{"formula": "orthorhombic NbSrO3", "xc": "GGA-PBEsol", "logarithmic mean energy of the phonons that couple [meV]": 31.9, "product of λ and the phonons' mean square energy [meV²]": 493}
{"formula": "Y2Au2Sn", "sg": "P42/mnm", "xc": "PBEsol, quasi-harmonic to first order", "mean linear thermal expansion at 300 K by PBEsol [10⁻⁶/K]": 14.8, "mean linear thermal expansion from 300 to 1000 K by PBEsol [10⁻⁶/K]": 15.1, "mean Grüneisen parameter at 300 K by PBEsol": 2.18, "thermal pressure coefficient at 300 K by PBEsol [MPa/K]": 3.94}
{"formula": "Ti2MoRu", "sg": "Fm-3m", "xc": "r²SCAN", "width of the hyperbolic range of photon energy [eV]": 0.00, "chroma C*": 4, "lightness L*": 78, "redness a*": 1, "yellowness b*": -3, "least plasma energy over polarisations [eV]": 7.14}
{"formula": "BeNaSb", "sg": "P63/mmc", "xc": "r²SCAN", "formation energy [eV per atom]": -0.3}
{"formula": "MoNbSeS2", "sg": "P-1", "xc": "r²SCAN", "magnetic moment [μB per atom]": 0.0}
{"formula": "YCo4B4", "sg": "P42/nmc", "xc": "r2SCAN, from the optical spectrum", "plasma energy of the free electrons [eV]": 2.20}
{"formula": "vacancy-ordered double perovskite HfRb2Br6", "xc": "r2SCAN+rVV10", "mean mass of the heavier carrier [mₑ]": 1.65}
{"formula": "SnPdSc", "sg": "P-62c", "xc": "r²SCAN", "density [g/cm³]": 7.70, "energy above competing phases [meV/atom]": -37, "cohesive energy [eV/atom]": 4.68, "states at Fermi level [per eV per atom]": 0.32}
{"formula": "AlB2-type TaB2", "xc": "phonons alone in r2SCAN, at 300 K", "mean free path of electrons at 300 K in r2SCAN [nm]": 5.6}
{"formula": "RbMg2As2H", "sg": "I4mm", "xc": "r²SCAN", "theoretical band gap [eV]": 1.5}
{"formula": "Tl2IBr", "sg": "Fm-3m", "xc": "r2SCAN+rVV10", "remark": "without LO-TO splitting", "highest zone-center phonon [cm⁻¹]": 85}
{"formula": "GaTeCl", "sg": "P63mc", "xc": "r2SCAN+rVV10", "formation energy [eV per atom]": -0.8}